Calculated properties

At the HSE06 on r2SCAN geometries level, an O atom (bonded to 1 Ga and 2 Zn; 3.88 Å from the defect) at an O vacancy holding one H (charge -1; as H on metal; the missing O was bonded to 1 In and 3 Zn; nearest metals In at 1.4 Å, Zn at 2.2 Å, Zn at 2.4 Å, Zn at 3.0 Å and In at 3.2 Å) in InGaZnO4 with an amorphous structure (remark: such values missed their lab check; a learned potential made the glass; metals trap two of the electrons, and in HSE06 such forms are almost never as stable as charge +1; includes a lasting rearrangement of the glass) shows a nuclear quadrupole coupling constant C_Q of ¹⁷O of 4.93 MHz.